First-principles data

When the aqueous conversion of [TiO(C2H4O2)(H2O)4]²⁺ (distorted octahedral, singlet, ligand bound by 1 carboxyl O, protonated at carboxyl O) to [TiO(C2H4O2)(H2O)5]²⁺ (pentagonal bipyramidal, singlet, ligand bound by 1 carboxyl O, protonated at carboxyl O) (balanced by liquid water; ligand, in any protonation state: acetate) is calculated with LC-ωPBE-D3(BJ)/SMD//B3LYP-D4 with no outer waters (remark: not checked against measurements), the ΔG⦵ at 25 °C is 38.3 kJ/mol.
When an In atom (neighbours O at 2.08, 2.18, 2.23, 2.28 and 2.33 Å; nearest metal Zn at 3.03 Å; 2.13 Å from the defect) with the most spin in its sphere at an O vacancy (charge +1; the missing O was bonded to 2 In and 2 Zn; nearest metals Zn at 1.9 Å, In at 2.1 Å, In at 2.4 Å, Ga at 3.0 Å and Zn at 3.4 Å) in glassy InGaZnO4 is calculated with DFT (r2SCAN) (remark: not checked against measurements; a learned potential made the glass; it may ionize in a larger cell; this method's Ga and In couplings were 30 to 70% too small in two measured radicals; the isotropic part lacks core polarization; this form is never the stable one in HSE06), the Fermi contact term for ¹¹⁵In is 1790 MHz, the principal value of A(¹¹⁵In) with the smallest magnitude is 1726 MHz, the principal hyperfine parameter A_ii of ¹¹⁵In (second largest in magnitude) is 1730 MHz and the ¹¹⁵In hyperfine interaction along the principal axis of strongest coupling is 1913 MHz.
When O-adsorbed TiN(100) (θ = 1.4 O/nm², initially adsorbate-free surface) (0.71 nm² cell) is calculated with r2SCAN+rVV10 (remark: a rebuilt layer, which a real surface needn't reach; from a provisional projection), the initial mean ICOHP of intact Ti–N backbonds, surface Ti later bonded to 1 added O is -3.39 eV and the avg. ICOHP (Ti–N back bonds, intact), after modification, surface Ti bound to 1 added O is -2.73 eV.
We ran r2SCAN+rVV10 on the band of the antisymmetric deformation of CH3 bonded to Al and Si (mixed with the antisymmetric deformation of CH3 bonded to Si; 2 modes per cell) at the reacting site after the step SiMe3(NMe2) → SiMe3* + NMe2* on bare AlN(10-10) (0.9 nm² cell) (remark: the product may have lower forms) and found that its lowest harmonic frequency in the band is 1452 cm^-1 and its max. harmonic freq. in the band is 1483 cm^-1.
We ran DFT (r2SCAN) on F_O in amorphous In-Zn oxide (In:Zn = 1:5) (at an O site originally bonded to Zn at 1.96 Å, Zn at 1.99 Å, Zn at 2.01 Å, Zn at 2.09 Å) (remark: a learned potential made the glass; not checked against measurements; one site in one model) and found that its O vacancy filling energy relative to ½F2 (q = 0 empty, q = +1 filled, E_F at the CBM, negative if exothermic) is -4.84 eV and its O vacancy filling energy relative to ½F2 (q = +2 empty, q = +1 filled, E_F at the CBM, negative if exothermic) is -3.92 eV.
When Gd-substituted m-phase Hf0.5Zr0.5O2 (P21/c) with a Gd cation fraction of 6.25% and a compensating O-vacancy fraction of 1.56% (stress-free, one quasi-random Hf15Zr15Gd2O63 cell) is calculated with DFT-PBEsol, the tr(ε^S)/3 (static, relative) is 19.1, the smallest principal value of ε_r^S (static) is 16.2, the middle eigenvalue of the static dielectric tensor at fixed strain is 19.7 and the largest principal low-frequency dielectric constant, clamped (fixed strain) is 21.5.
When an In atom (bonded to 5 O at 2.07 to 2.30 Å) in In-Zn-O in the amorphous phase (In:Zn at. ratio 5:1) (defect-free, quenched sample 2) is calculated with HSE06 on r2SCAN geometries (remark: such values missed their lab check, which had only other elements; a learned potential made the glass), the ¹¹⁵In quadrupole coupling C_Q (eQV_zz/h) is -232 MHz.
When the reaction Si-OH + NH3 → Si-NH2 + H2O of one molecule with one Si-OH bond in amorphous Si36O75H6 cell representing SiO2 with one OH per six silicon atoms (at one 1.61 Å bond picked for a low transition state, with the attacked Si bonded to 4 O, and the leaving O to 1 H and 1 Si at an angle of 125° to the bond) is calculated with PBE0-D3(BJ) on r2SCAN+rVV10 geometries (remark: barely checked against measurements; the glass is a bond-switching model; other bonds change too; probably about 0.2 eV too low, to judge by coupled cluster on molecules; includes the molecule's move from another atom, where it may react more easily), the barrier height from the molecule's lowest-energy configuration adjacent to the bond is 1.27 eV.
We ran hybrid DFT (HSE06) on an Au-on-Ga substitution in CuAu-ordered Ga0.5Al0.5As (an ordered alloy) and found that its PL band width W(300 K) for hole capture by the -2 state is 0.19 eV.
We ran ωB97M-V/C-PCM//B3LYP-D4 on the scission of the Si-N bond of Si(NH2)(OH)2-N(SiH3)2 (a Si3N4 model cluster) by HF2⁻ in aqueous solution (3 further explicit waters, etchant at 1 mol/L, associative path) (remark: this method missed its lab check; probably overstates the barrier, as another protonated group would leave first; ωB97M-V's Si-N barriers are far below those from measured etch rates) and found that its ΔG‡ at 25 °C (maximum rise in G from the reactants or any prior minimum) is 62.5 kJ/mol and its lg(k/s⁻¹) per bond from Eyring theory at 25 °C and c(etchant) = 1 mol/L is 1.8.
We ran harmonic transition-state theory on RPBE//rev-vdW-DF2 on the reaction Ir(EtCp)(CO)2* → Ir(cyclo[C(CHCH3)CHCHCHCH])(CO)2* + H* on Ir(111) and found that its log₁₀ of the forward rate constant k_f (s⁻¹) at 200 °C is 8.1, its log₁₀ of the forward rate constant k_f (s⁻¹) at 300 °C is 9.0, its log₁₀ of the forward rate constant k_f (s⁻¹) at 400 °C is 9.7, its base-10 logarithm of the per-site reverse rate constant in s⁻¹ at 300 °C and unit coverages is 4.7 and its log10 of the reaction probability per incident gas molecule at 300 °C is -0.9.
When gaseous Rh(Me-amd)(CO) (name: carbonyl(N,N'-dimethylacetamidinato)rhodium) is calculated with B2GP-PLYP-D3(BJ)//ωB97X-D3(BJ) (remark: not checked against measurements; lacks the spin-orbit correction), the first VDE of the corresponding monoanion is 2.15 eV.
When Ni on Si's site in diamond cubic Si [Fd-3m] (net spin 1 μB at charge +1 and 0 μB at charge 0) is calculated with DD-r2SCAN + one-dimensional multiphonon theory with HSE06 coupling (remark: the spin is unsure; a lower electronic state was found; from an extrapolated curve; near or past the s-wave limit, so it only shows fast capture; such values missed their lab check badly, and real capture can be far faster), the direct non-radiative multiphonon capture cross-section for holes at 300 K, defect initially in charge state 0 is 1.2e-13 cm².
When an O atom (bonded to 1 In and 3 Zn; 3.49 Å from the defect) at interstitial H (charge +1; as a hydroxyl; nearest metals Zn at 2.5 Å, Zn at 2.6 Å, In at 2.6 Å, In at 2.6 Å and Zn at 2.8 Å) in amorphous In-Zn oxide (In:Zn = 1:2) is calculated with DFT (r2SCAN) (remark: not checked against measurements; a learned potential made the glass; without the cell's charged background, about 0.2 eV higher per unit of positive charge; with the core hole its sign may differ), the initial-state O 1s binding energy relative to the average for oxygen in the defect-free film is 0.17 eV and the initial-state ΔBE(O 1s) vs. the same atom without the defect is 0.09 eV.
When the metal atom (of those within 4 Å) whose 1s level changes most at an O vacancy (charge +2) in In-Ga-O in the amorphous phase (In:Ga at. ratio 1:2) is calculated with r2SCAN ΔSCF (remark: not checked against measurements; a learned potential made the glass; without the cell's charged background, about 0.2 eV higher per unit of positive charge; some sites include a lasting rearrangement of the glass), the mean Ga 2p core-level binding-energy shift over 6 Ga sites (relative to the Ga mean in the defect-free film) is 0.40 eV, the minimum Ga 2p core-level binding-energy shift over 6 Ga sites (relative to the Ga mean in the defect-free film) is -0.40 eV and the highest Ga 2p core-level shift among 6 Ga sites, relative to the mean Ga 2p binding energy of the defect-free film is 1.08 eV.
We ran PBE0-D3(BJ) on gaseous TaI2 (remark: a ground state's spin is unsure) and found that its interatomic distance between the central tantalum atom and the iodine atom of the ligand is 2.628 Å, its intrinsic atomic orbital charge on the central Ta is 0.56 e and its atoms-in-molecules (AIM) charge of the central Ta atom is 1.06 e.
When a capacitor at V = 0 (film: wurtzite GaN (0001), both electrodes: NbN (111) with N termination) (8 cation planes thick, rock-salt NbN strained to fit the film, abrupt single-domain model, planes counted from the interface that the polarization points away from) is calculated with r2SCAN+rVV10 (remark: not checked against measurements), the local density of states at the Fermi energy in cation plane 1 is 0.0032 per eV per cation, the local density of states at the Fermi energy in cation plane 2 is 0.00023 per eV per cation, the local density of states at the Fermi energy in cation plane 3 is 4.2e-05 per eV per cation, the local density of states at the Fermi energy in cation plane 4 is 2.4e-05 per eV per cation, the local density of states at the Fermi energy in cation plane 5 is 7.2e-05 per eV per cation and the local density of states at the Fermi energy in cation plane 6 is 0.00030 per eV per cation.
When the reaction O-H* + HfCpCl3 → O-Hf(C5H5)Cl2* + HCl (HfCpCl3 = trichloro(cyclopentadienyl)hafnium) at a full inhibitor layer of (dimethylamino)trimethylsilane (bound by SiMe3(NMe2) + H* → SiC3H9* + C2H7N; 2.8 per nm²) on amorphous SiO2 with 4.1×10¹⁴ OH/cm² (1.45 nm² cell) is calculated with HSE06-D3(BJ)//r2SCAN+rVV10 (remark: not checked against measurements; one patch of a glass that a learned potential made; the slab has a lower form), the TS energy relative to separated reactants is 1.60 eV, the activation barrier from the adsorbed state is 2.26 eV, the transition-state energy difference between the inhibited and uninhibited surfaces (inhibited − uninhibited, each at its best site) is 2.10 eV, the final-state energy with products adsorbed, relative to reactants at infinite separation is 1.20 eV and the ΔE_r for non-interacting reactants going to non-interacting products is 0.94 eV.
We ran HSE06 ΔSCF on r2SCAN geometries on an O atom (of a hydroxyl; neighbours Zn at 2.09 Å (which has 4 O), In at 2.16 Å (6 O), Zn at 2.18 Å (6 O); H at 0.977 Å; 0.98 Å from the defect) at interstitial H (charge +1; as a hydroxyl; nearest metals Zn at 2.4 Å, Zn at 2.6 Å, In at 2.7 Å, In at 2.7 Å and In at 2.8 Å) in a-In–Ga–Zn–O with cation ratio In:Ga:Zn = 2:2:1 (remark: a learned potential made the glass; without the cell's charged background, about 0.2 eV higher per unit of positive charge) and found that its O 1s chemical shift in binding energy, referenced to the average of all O sites in the defect-free film is 1.58 eV.
We ran r2SCAN+rVV10//rev-vdW-DF2 on CHOH(ads) → HCO(ads) + H(ads) on Si-terminated IrSi(011) (axes b < a < c) (remark: the same calculation in rev-vdW-DF2 missed its lab check) and found that its forward barrier E_a,fwd, referenced to the adsorbed reactant is 0.44 eV.
We ran HSE06-D3(BJ)//r2SCAN+rVV10 on the reaction Ge-H* + SiH3Me → Ge-SiH2Me* + H2 (SiH3Me = methylsilane) on H-capped germanium (100)-(2×1) surface, one H on each atom of the dimers (1.28 nm² cell) (remark: not checked against measurements; other bonds change too) and found that its final-state energy with products adsorbed, relative to reactants at infinite separation is -0.53 eV, its ΔE_r for non-interacting reactants going to non-interacting products is -0.46 eV and its desorption energy of the gaseous by-product is 0.07 eV.
We ran r2SCAN on HSE06 geometries on a Co-on-In substitution in cubic In2O3 (charge 0, spin 2, on the In site with 6 O at a mean 2.18 Å, about S6 symmetry, nucleus: Co with 6 O at 2.06 to 2.08 Å, part of the defect and with the most spin) (remark: transition-metal guests' couplings missed their lab check; the orbital term is left out, and may be large; in a test radical the isotropic part was over 25% off the all-electron value) and found that its isotropic HFC a_iso for cobalt-59 is -146 MHz and its b(⁵⁹Co) (defined by A_∥ = a + 2b) is -38.7 MHz.
When the aqueous cleavage of the In-O bond of In(OH)2(H2O)-OZn(OH)(H2O)2 (a cluster model of an oxide of In, Ga, Zn or Sn, such as IGZO or ITO) by water (3 further explicit waters, in pure water, hydrolysis) is calculated with B3LYP-D4/C-PCM (remark: this method missed its lab check; the metal has fewer neighbors than in many solids, so may react far more easily than its film; the metal may hold too few waters; ωB97M-V's barriers on metals are below measured ones; forms with a further bridge, which can be much lower, were left out), the increase in Gibbs energy at 25 °C across the pair of points setting the barrier in ωB97M-V is 39.5 kJ/mol.
When Sc in place of Hf at the 180° domain wall on (010) in polar orthorhombic (Pca21) Hf0.5Zr0.5O2 (with the tetragonal pattern kept and the polar layers in register, cations ordered in planes that alternate along c, charge -1, defect at (0, 0, 0) of the non-polar parent's cell, one defect per 53 Å² of wall) is calculated with HSE06 on r2SCAN+rVV10 geometries (remark: not checked against measurements; uncorrected for its images' field, which can attract the wall), the E_b to the domain wall (positive if attractive) is 0.001 eV and the energy difference between the two domains (absolute value) is 0.002 eV.
When the aqueous cleavage of the Si-C bond of Si(CH2SiH3)(OH)2-CH2SiH3 (a cluster model of SiC or SiCO) by water (helped by H2PO4⁻) (3 further explicit waters, etchant at 1 mol/L, dissociative path) is calculated with r2SCAN-D4/SMD//B3LYP-D4 (remark: this method missed its lab check), the ΔG‡ at 25 °C (maximum rise in G from the reactants or any prior minimum) is 133.5 kJ/mol and the lg(k/s⁻¹) per bond from Eyring theory at 25 °C and c(etchant) = 1 mol/L is -10.6.
When a free-standing (100) slab, 0.95 nm thick, of Rh [Fm-3m] (5 atomic layers, 300 K, current along [001]) is calculated with PBEsol + non-self-consistent spin-orbit coupling on rescaled r2SCAN geometries (remark: not checked against measurements), the ballistic conductance normalised to width is 21.6 G₀/nm, the ballistic conductance per unit area is 1.77 ×10¹⁵ S/m², the (G_bal/A)/(G_bal/A)_bulk is 0.756 and the electrical conductivity normalized to the bulk value for the same constant relaxation time is 0.541.
When the gas-phase dissociative ionization e⁻ + BHFCl → BHCl + F⁺ + 2 e⁻ is calculated with B2GP-PLYP-D3(BJ)//ωB97X-D3(BJ) (remark: not checked against measurements), the thermodynamic threshold energy at 0 K is 24.53 eV.
When the transition state of the gas-phase reaction HfCpCl3 + Si(OH)(OSiH3)3 → Hf(OSi(OSiH3)3)CpCl2 + HCl (singlet path; second reactant: a molecular model of a lone silanol; surface modeled: silica) is calculated with ωB97X-D3(BJ), the forming H–Cl bond length is 1.40 Å and the Mayer bond index for the forming H-Cl bond is 0.72.
When magnesium interstitial in hydrogenated SiCN glass, 39 at.% hydrogen (charge 0, mean over cells' lowest sites) is calculated with DFT (r2SCAN) (remark: not checked against measurements; the glass is a bond-switching model), the solution energy with bulk magnesium as the reference state is -0.12 eV and the solution energy relative to a free Mg atom is -1.83 eV.
We ran ωB97M-V//ωB97X-D3(BJ) on the gas-phase dissociation StBu⁻ → tBu + S⁻ (parent molecule: tert-butanethiyl radical) (remark: not checked against measurements) and found that its dissociation energy at 0 K is 2.90 eV.
When PdBi [P21/c] (r2SCAN structure, axes a < c < b) is calculated with r2SCAN with spin–orbit coupling + Boltzmann transport with a constant relaxation time (remark: the same calculation in r2SCAN missed its lab check on Hall coefficients for a constant mean free path), the low-field ordinary Hall constant at 295 K, averaged over field directions (positive if hole-like) is 2.15 ×10⁻¹⁰ m³/C.
We ran optB88-vdW//rev-vdW-DF2 on the reaction ZrI3* → ZrI2* + I* on Si-terminated ZrSi2(021) (axes c < a < b) (remark: the same calculation in rev-vdW-DF2 missed its lab check) and found that its forward barrier E_a,fwd, referenced to the adsorbed reactant is 0.46 eV.